First-principles data

At the RPBE//rev-vdW-DF2 level, adsorbed H2O on W(110) (remark: the same calculation in rev-vdW-DF2 missed its lab check on binding energies) shows a free energy of adsorption with harmonic vibrational contributions at 200 °C and 10 Pa of 0.76 eV, a free energy of adsorption with harmonic vibrational contributions at 300 °C and 10 Pa of 0.97 eV and a free energy of adsorption with harmonic vibrational contributions at 400 °C and 10 Pa of 1.18 eV.
At the transition-state theory on optB88-vdW//r2SCAN+rVV10 level, WF6 adsorbed on a full inhibitor layer of butanethiol (bound by BuSH → C4H9S* + ½ H2; 5.6 per nm²), less one molecule per cell, on bare TiN(100) (1.78 nm² cell, gas at 10 Pa) (remark: not checked against measurements; it binds more strongly between the inhibitors; the reference layer relaxed to a lower form; with estimated vibrations) shows a common logarithm of the fraction of sites occupied by the intact molecule at equilibrium at 400 °C, disregarding reactions of -7.4.
At the PBEsol ΔSCF on r2SCAN geometries level, an O-site vacancy neighboring N replacing O in rutile GeO2 (charge +1, atom: Ge with 4 O at 1.78 to 1.92 Å and 1 N at 1.79 Å, 1.8 Å from the defect) (remark: such values missed their lab check) shows a Ge 2p binding energy shift with respect to the pristine bulk of 0.22 eV.
At the ωB97M-V//ωB97X-D3(BJ) level, the gas-phase abstraction Ru(PhEt)(chd) + OH → Ru(cyclo[C(CH2CH2)CHCHCHCHCH])(chd) + H2O (PhEt: ethylbenzene, chd: 1,3-cyclohexadiene) (remark: this method missed its lab check on transition metals' reaction enthalpies) shows a reaction enthalpy ΔHr (298 K) of -67.4 kJ/mol, a Gibbs free energy change for the reaction at 100 °C and 1 bar of -71.4 kJ/mol, a Gibbs free energy change for the reaction at 200 °C and 1 bar of -73.0 kJ/mol, a Gibbs free energy change for the reaction at 300 °C and 1 bar of -74.7 kJ/mol and a Gibbs free energy change for the reaction at 400 °C and 1 bar of -76.5 kJ/mol.
According to LAK on r2SCAN geometries, a Zn atom (bonded to 4 O; 3.61 Å from the defect) at an O vacancy (charge +2; the missing O was bonded to 2 In and 2 Zn; nearest metals In at 2.5 Å, Zn at 2.6 Å, Zn at 2.6 Å, Zn at 2.6 Å and In at 2.7 Å) in amorphous indium gallium zinc oxide with an atomic ratio of In:Ga:Zn = 5:1:6 (remark: such values missed their lab check; a learned potential made the glass) has a QCC C_Q for Zn-67 of -14.0 MHz.
At the r2SCAN meta-GGA level, an O atom (bonded to 3 Hf at 2.01 to 2.27 Å; 1.7 Å from the defect's centre; 3.5 Å into the amorphous HfO2 from the electrode's outer plane) at an O vacancy (2.0 Å into the amorphous HfO2 from the electrode's outer plane) in a stack of amorphous HfO2 sandwiched between TiN(001) electrodes (remark: one small model of the interface; the stack has a lower, rebuilt form) shows an O Bader charge (ground state) of -1.36 e and a screening charge (electrons gained) on the core-hole atom in bands within roughly 1 eV of EF of 0.00.
At the HSE06 on r2SCAN geometries level, an O atom (bonded to 1 Ga and 3 Zn; 3.25 Å from the defect) at an O vacancy (charge 0; the missing O was bonded to 2 Ga and 1 Zn; nearest metals Ga at 1.6 Å, Ga at 1.6 Å, Zn at 2.9 Å, Zn at 3.4 Å and Zn at 3.4 Å) in non-crystalline Ga-Zn oxide of metal composition Ga:Zn = 1:2 (remark: such values missed their lab check; a learned potential made the glass; includes a lasting rearrangement of the glass) shows a ¹⁷O C_Q of 3.23 MHz.
At the DFT-LDA level, P42/nmc tetragonal ZrO2, Ca on 3.12% of cation sites, compensating O vacancies on 1.56% of O sites (clamped to the polar phase's (111) plane at -1% biaxial strain, in its own lowest orientation, one quasi-random Zr31CaO63 cell) (remark: the same calculation in r2SCAN+rVV10 missed its lab check) shows a tr(ε^S)/3 (static, relative) of 39.0, a static permittivity normal to the film at fixed strain, with its fourfold axis at about 55° to the film's normal of 43.6, a lowest principal clamped static permittivity ε^S of 21.6, an intermediate principal component of the static permittivity tensor (clamped) of 40.6 and a largest principal low-frequency dielectric constant, clamped (fixed strain) of 54.7.
At the harmonic transition-state theory on optB88-vdW//rev-vdW-DF2 level, the reaction Ti(CH3NCH2)(N(CH3)2)Cl2* → Ti(N(CH3)2)Cl2* + CH3NCH2* on Al-terminated γ-TiAl(110) (remark: the same calculation in rev-vdW-DF2 missed its lab check on barriers) shows a log10 of the forward rate constant in s⁻¹ at 200 °C of 7.4, a log10 of the forward rate constant in s⁻¹ at 300 °C of 8.5, a log10 of the forward rate constant in s⁻¹ at 400 °C of 9.3 and a log10 of the reverse rate constant in s⁻¹ at 300 °C, per site at unit coverages of 8.6.
According to scalar-relativistic Hartree-Fock, the isolated neutral Ni–Cd diatomic system (lowest electronic state found, spin-unrestricted) (remark: unlike r2SCAN's) has a twice the total spin projection (2S_z) at 0.3 Å of 2, a twice the total spin projection (2S_z) at 0.8 Å of 2, a twice the total spin projection (2S_z) at 1.2 Å of 2, a twice the total spin projection (2S_z) at 1.5 Å of 2, a twice the total spin projection (2S_z) at 1.6 Å of 2 and a twice the total spin projection (2S_z) at 1.8 Å of 2.
According to r2SCAN+rVV10, the etch step (*Si)2(*SiF)SiF + H2O(g) → (*Si)2SiF(OH) + *SiHF (H2O breaking the Si-Si dimer bond) on silicon (100) surface in the 2×1 reconstruction with one fluorine atom at each end of every dimer (1.18 nm² cell) (remark: this method missed its lab check on barriers) has an activation energy Ea with respect to the adsorbed reactant state of 1.15 eV, a barrier height relative to the separated reactants of 0.62 eV and a backward activation energy Ea,b of 1.99 eV.
At the LAK + Boltzmann transport with a constant mean free path level, rhombohedral Au6 Ga3 Sr2 in R-3c (r2SCAN structure) (remark: the same calculation in r2SCAN missed its lab check) shows an ordinary Hall coefficient for B ∥ a and ωcτ ≪ 1 at 295 K (RH < 0 for electrons) of -11.4 ×10⁻¹⁰ m³/C, an ordinary weak-field Hall coefficient at 295 K with the field along the c axis (negative for electron-like carriers) of -4.11 ×10⁻¹⁰ m³/C and a 295 K ordinary Hall coeff. (low field, avg. over directions, − for electrons, + for holes) of -8.94 ×10⁻¹⁰ m³/C.
At the harmonic transition-state theory on rev-vdW-DF2 level, the elementary step Al(CH3)2F* + * → Al(CH3)2* + F* on Al3Ti(110) with Al termination (remark: this method missed its lab check on barriers; further bonds break past the saddle) shows a log10 of the forward rate constant in s⁻¹ at 200 °C of 6.4, a log10 of the forward rate constant in s⁻¹ at 300 °C of 7.6, a log10 of the forward rate constant in s⁻¹ at 400 °C of 8.4, a log10 of the reverse rate constant in s⁻¹ at 300 °C, per site at unit coverages of 10.5 and a log10 γ at 300 °C, γ = reaction probability per gas-surface collision of 0.0.
According to HSE06 hybrid DFT, a vacancy of Se beside a vacancy of Se across the layer in free-standing monolayer 1T-ZrSe2 (remark: depends on the cell's size; the same atoms are lower as another defect; not checked against measurements) has an E_bind (positive if bound) for neutral defects of -0.63 eV.
According to optB88-vdW//rev-vdW-DF2, BOC(CH3)(CHC(CH3)(O)) adsorbed on Ru(0001) (remark: the same calculation in rev-vdW-DF2 missed its lab check; some starts fell apart, so it may be short-lived) has a formation energy ΔEf with respect to gaseous BH3, H2O, CH4 and H2 of 1.99 eV.
At the DD-PBE0 on HSE06 geometries level, a N-site vacancy in orthorhombic N2 O1 Si2 in Cmc21 (charge 0, spin 1/2, about C1 symmetry, nucleus: Si with 1 O at 1.62 Å and 2 N at 1.72 to 1.74 Å, with the most spin) (remark: a lower, rearranged state exists; the state is in doubt) shows a net spin within the atom's Voronoi cell of 0.404 electrons.
According to RPBE on r2SCAN geometries, Cu impurity in tetragonal Ir1 O2 in P42/mnm (rich limits set by the pure elements or spontaneous vacancies, ignoring other compounds) (remark: the same calculation in r2SCAN missed its lab check; a structure wasn't relaxed in its final electronic state; this route is in doubt) has an activation energy for Ir-vacancy-mediated diffusion at equilibrium under Ir-rich conditions, referenced to the most stable site of 6.16 eV and an equilibrium activation energy for diffusion by the Ir vacancy mechanism, relative to its most stable site (O-rich limit) of 4.34 eV.
At the LAK on r2SCAN geometries level, a Zn atom (neighbours O at 1.88, 1.93 and 1.94 Å; nearest metal In at 3.00 Å; 2.14 Å from the defect) at an O vacancy (charge +1; the missing O was bonded to 3 In and 1 Zn; nearest metals In at 2.0 Å, Zn at 2.1 Å, In at 2.2 Å, In at 2.6 Å and Zn at 3.6 Å) in amorphous indium gallium zinc oxide with an atomic ratio of In:Ga:Zn = 2:1:2 (remark: a learned potential made the glass; this form is never the stable one in HSE06) shows a site-projected s spin magnetisation (PAW sphere) of 0.002 electrons, a spin-up minus spin-down p occupancy of the atom's PAW sphere of 0.008 electrons and a l = 2 spin population in the atom's PAW augmentation sphere of 0.010 electrons.
According to r2SCAN meta-GGA, the fcc Cu(111)/Cu(111) interface with 3 × 10¹⁴ F atoms/cm² between the two sides (listed from the bottom up, close-packed rows parallel, the two leads aligned) (remark: this method missed its lab check; an idealized interface; the parted faces rebuild) has a lowest work of separation over all cuts of 2.35 J/m².
According to HSE06 on r2SCAN geometries, an O atom (bonded to 4 In; 3.88 Å from the defect) (the lower in coupling of 2 such) at interstitial H (charge -1; as a hydroxyl; nearest metals In at 2.6 Å, In at 2.7 Å, In at 2.8 Å, In at 2.9 Å and In at 3.0 Å) in In2O3 with an amorphous structure (remark: such values missed their lab check; a learned potential made the glass; metals trap two of the electrons, and in HSE06 such forms are almost never as stable as charge +1; includes a lasting rearrangement of the glass) has a ¹⁷O C_Q of -3.37 MHz.
According to PBEsol ΔSCF on HSE06 geometries, a Zn atom (bonded to 3 O at 1.94 to 2.00 Å and 1 In at 2.75 Å; 2.1 Å from the defect's centre; 1.5 Å into the amorphous In3GaZn2O8 from the interface) at an O vacancy with added 2 H (charge +2; 2.0 Å into the amorphous In3GaZn2O8 from the interface) in a stack of a-Al2O3/a-In3GaZn2O8 stack (remark: atoms' shifts narrowly missed their lab check; one small model of the interface; includes a wider rearrangement of the stack; the passivant doesn't stay bonded at the defect) has a XPS binding-energy shift of Zn 2p from the same atom's defect-free value of 0.51 eV, a contribution of initial-state effects to the zinc 2p XPS shift compared with the same atom without the defect of 0.99 eV and a final-state component of the Zn 2p CLS vs. the same atom in the defect-free cell of -0.48 eV.
According to transition-state theory on CCSD(T)//PBE0-D3(BJ), the gas-phase reaction MoCp2H2 + H2 → MoCpH3 + CpH (remark: not checked against measurements; the saddle lies below the separated products; a ground state's spin is unsure; the products need a change of spin; oxidative addition wasn't searched) has a log10 of the pseudo-first-order rate coefficient (s⁻¹) at 200 °C under 100 Pa of the co-reactant of -26.2, a log10 of the pseudo-first-order rate coefficient (s⁻¹) at 300 °C under 100 Pa of the co-reactant of -19.6 and a log10 of the pseudo-first-order rate coefficient (s⁻¹) at 400 °C under 100 Pa of the co-reactant of -14.9.
At the harmonic transition-state theory on optB88-vdW//rev-vdW-DF2 level, the elementary step CH2C(CH2)NC* → CH2CCH2* + CN* on NiSi(111) with mixed Ni/Si termination (remark: the same calculation in rev-vdW-DF2 missed its lab check on barriers) shows a log10 of the forward rate constant in s⁻¹ at 200 °C of 5.5, a log10 of the forward rate constant in s⁻¹ at 300 °C of 7.0, a log10 of the forward rate constant in s⁻¹ at 400 °C of 8.0 and a log10 of the reverse rate constant in s⁻¹ at 300 °C, per site at unit coverages of 1.6.
According to r2SCAN+rVV10, rutile TiO2 ((110) film strained 25% of the way to the lattice of WO2, space group Imma) (remark: not checked against measurements) has an average Ti bond length of 1.949 angstrom, a length of the shortest bond to any titanium atom of 1.881 angstrom, an effective coordination number (ECN) of titanium of 5.9, a maximum deviation of titanium from its ideal crystallographic position of 0.11 angstrom and a maximum deviation of oxygen from its ideal crystallographic position of 0.01 angstrom.